First-principles data

LDA (VWN)+SOC predicts that an ultrathin sheet of GeSe₂ (two layers, turned 180°, Se over a deeper Se) has a mean density of states in a window of roughly ±0.2 eV centred on E_F of 0.310 states/eV per atom. r2SCAN meta-GGA predicts that ordered Mg₀.₅Cd₀.₅SiAsP (P-4, tetragonal) (2 + 2 superlattice) has a ρ_calc of 3.767 g/cm3, an average nearest-neighbor distance ⟨d_NN⟩ of 2.370 angstrom, a cell parameter a of 5.807 angstrom, a unit-cell edge length c of 10.58 angstrom, an average nearest-neighbor distance around As (CN = 4) of 2.483 angstrom and an average nearest-neighbor distance around P (CN = 4) of 2.419 angstrom. DFT (PBE) predicts that YNbN₂Se (P-6m2, hexagonal) has a calculated bandgap energy of 0.00 eV. HSE06@PBE predicts that Ga2AlAs3 (P3m1) has a calculated bandgap energy of 1.46 eV. r2SCAN meta-GGA gives Ag2CuIn (Pmm2) a volume of 17.1 A^3/atom. DFT (PBE) predicts that WB4 (Immm) has a mean density of states in a window of roughly ±0.4 eV centred on E_F of 0.104 states/eV per atom. r2SCAN meta-GGA gives Cu₂In₅Sn (P4mm, tetragonal) a mean density of states in a window of roughly ±0.4 eV centred on E_F of 0.357 states/eV per atom. DFT (PBEsol) gives SnGe3 (Pmn21) a volume of 26.2 A^3/atom. DFT (PBEsol) predicts that AgAuCu2Sn2 (I4mm) (1 + 1 superlattice) has a volume of 17.8 A^3/atom. rev-vdW-DF2 gives an ultrathin sheet of PbSe (two layers, parallel, Pb over a hollow) (remark: doubtful: the gap is so narrow that the bands may be crossed or inverted) a calculated lowest direct bandgap of 0.432 eV. HSEsol gives FeSeS (Pmn21) a calculated bandgap energy of 1.67 eV. DFT (PBEsol) predicts that PbHgSe₂ (P3m1, trigonal) has a ρ_calc of 7.036 g/cm3, an average nearest-neighbor distance ⟨d_NN⟩ of 2.723 angstrom, a cell parameter a of 4.348 angstrom, a unit-cell edge length c of 8.154 angstrom and an average nearest-neighbor distance around Pb (CN = 4) of 2.953 angstrom. DFT (PBEsol) predicts that Zn2SeS (P3m1) (2 + 2 superlattice) has a calculated bandgap energy of 1.19 eV. DFT (PBE) gives ordered In₀.₂₅Ga₀.₇₅As₀.₅Sb₀.₅ (Pm, monoclinic) (remark: doubtful: it includes the strain energy of another functional's geometry) a formation enthalpy of -0.19 eV per atom. DFT-LDA predicts that an ultrathin sheet of MoSe₂ (two layers, turned 180°, Se over Mo) has an ionization potential (IP) of 5.30 eV. PET-OMAD-S (machine-learned potential) gives PbSiSn₂ (R3m, rhombohedral) a volume of 32.1 A^3/atom.